DFT results

With HSE06+D3(BJ), we obtain for Sb4TeSe5 (Cm) a calculated band gap of 0.27 eV.
With LDA, we obtain for TiMg<sub>2</sub>O<sub>4</sub> (P-3m1) a calculated band gap of 4.40 eV.
Calculations on InZn<sub>5</sub>Te (P4/mmm) with r2SCAN yield a calculated band gap of 0.00 eV.
Calculations on AlIr<sub>2</sub>Mo (P4/mmm) with WC yield a calculated band gap of 0.00 eV.